First-principles data

| crystal | method | remark | result |
|---|---|---|---|
| melt-quenched amorphous Si0.65La0.21Sc0.14Ox | a learned potential | - | density 3.368 g/cm³; number density 69.086 atoms/nm³; mean coordination of the cations 4.864 |
| amorphous Si56Y31B13 oxide | r²SCAN+rVV10 | a learned potential made the glass | density 3.283 g/cm³; Young's modulus 84.152 GPa; mean coordination of the cations 4.659; mean bond length 1.907 Å; formation energy -3.199 eV/atom |